First-principles data

amorphous SiO$_2$ surface at a coverage of 4.1 OH per nm², S atom (in a molecule with no bond to the surface; bonded to 3 O and C) of intact adsorbed MeSO3H, surface coverage 0.69 nm⁻² by PBEsol ΔSCF on r2SCAN+rVV10 geometries (remark: its lab check passed, but had no case like this; one small patch, and a learned potential made the glass; the surface is metastable, as it has a lower form) => binding energy E$_b$ of the sulfur 2p3/2 level with respect to the vacuum level of the surface without adsorbates (calibrated to one measured line) 173.92 eV
the reaction CH3NHCH* → CH3NHC* + H* on Cu(111) by RPBE//rev-vdW-DF2 => activation energy from the adsorbed reactant 0.90 eV
gas-phase reaction AlH(N(CH3)2)2 → AlH(N(CH3)2)(CH3N) + CH3 by PBE0-D3(BJ) (remark: not checked against measurements) => reaction enthalpy at 298 K 351.8 kJ/mol, entropy of reaction at 298 K and 1 bar 190 J/(mol K)
non-crystalline Si$_3$N$_4$ with 4.3 surface NH$_2$ and 4.3 surface NH per square nanometer, SiCl4 adsorbed, surface cell area 1.16 nm² by rev-vdW-DF2//r2SCAN+rVV10 (remark: not checked against measurements; includes a surface proton's move; one patch of a glass that a learned potential made; the slab has a lower form) => non-dissociative adsorption energy (negative if bound) -1.02 eV
CH$_2$NH(ads) → CHNH(ads) + H(ads) on the Mo(111) surface by harmonic transition-state theory on optB88-vdW//rev-vdW-DF2 (remark: the same calculation in rev-vdW-DF2 missed its lab check on barriers) => log10 of the rate constant of the forward reaction in s⁻¹ at 200 °C 8.0, log10 of the rate constant of the forward reaction in s⁻¹ at 300 °C 8.9, log10 of the rate constant of the forward reaction in s⁻¹ at 400 °C 9.5, log10 of the reverse rate coefficient in s⁻¹ per surface site at 300 °C, for unit coverages of the reacting species 7.3, log10 of the fraction of gas-phase collisions with the surface that lead to reaction at 300 °C 0.0
bond scission in adsorbed CH$_3$NH yielding CH$_3$N* + H* on the Ni/Si termination of NiSi(010) (Miller indices for b < a < c) by RPBE//rev-vdW-DF2 => activation energy from the adsorbed reactant 1.09 eV
regular Si-Si bond with added 2 H near the interface of SiO2 on Si(001) (model 2), z = 1.9 Å into Si, with z = 0 at interface 1 by HSE (remark: one site in one model; a metastable level; this method missed its lab check) => (+2/+1) charge transition level above the Si VBM 0.24 eV
the gas-phase reaction ScCp2Me → ScCp2 + Me by PBE0-D3(BJ) => Sc-C internuclear distance to the outgoing ligand in the undissociated reactant 2.224 Å, total Mayer-Wiberg bond order to the leaving ligand 0.74, relaxed force constant (1/compliance constant) of the scissile bond 145 N/m, q$_{Bader}$(LG), reactant (LG = leaving group) -0.64 e, vertical electronic dissociation energy (unrelaxed fragments) 320 kJ/mol
H interstitial near the amorphous HfO$_2$/amorphous In$_3$GaZn$_2$O$_8$ interface, 0.1 Å deep in the amorphous HfO$_2$ measured from interface #2, number of bonds: 1 to O for charge +1 e, 1 to Hf and 1 to In for charge -1 e by r²SCAN (remark: one site in one model; one charge is only metastable; the same calculation in HSE06 missed its lab check) => defect level (+1/0) above E$_V$ of a-In$_3$GaZn$_2$O$_8$ 4.32 eV
Hf$_{0.5}$Zr$_{0.5}$O$_2$:Sb (12.5 cat%) in the monoclinic P21/c phase with compensating V_O on 3.12% of sites, unstressed, disorder represented by a single Hf$_{14}$Zr$_{14}$Sb$_4$O$_{62}$ quasirandom cell by HSE => ε$_r$^S (static, mean) 22.1, smallest principal component of the clamped static dielectric tensor 18.0, middle principal static relative permittivity at fixed strain 22.2, greatest principal value of the static relative permittivity tensor at zero strain change 26.0
hydroxylated monoclinic HfO2(-111), with 2.3 terminal OH and 2.3 bridging OH per nm², Hf atom (in C8H21HfN2O; bonded to 2 N and O, and to 2 O of the surface) of the adsorbed product of the step O-Hf(NEt2)3* + H2O → O-Hf(NEt2)2(OH)* + HNEt2 (earlier: Hf(NEt2)4 binds at O-H and loses NEt2 as HNEt2), coverage 0.76 per nm² by r2SCAN ΔSCF on r2SCAN+rVV10 geometries (remark: its lab check passed, but had no case like this; its calibration, in a metal, may not carry over; the product may have lower forms; less sure for a transition metal in a compound) => binding energy E$_b$ of the hafnium 4f7/2 level with respect to the vacuum level of the surface without adsorbates (calibrated to one measured line) 20.89 eV
Zn vacancy near the interface of amorphous HfO$_2$ on amorphous InGaZn$_4$O$_7$, in the amorphous InGaZn$_4$O$_7$, 2.2 Å away from interface 1 by HISS (remark: one site in one model; the defect moves or rebonds away from this site; includes a wider rearrangement of the stack; the same calculation in HSE06 missed its lab check) => defect level (+2/-2) above E$_V$ of a-InGaZn$_4$O$_7$ 1.83 eV, defect level (+1/-2) above E$_V$ of a-InGaZn$_4$O$_7$ 1.78 eV